Calculated properties

crystal; theory; electron effective mass [mₑ]
ilmenite-type CaSnO3; hybrid DFT (HSE06); 0.38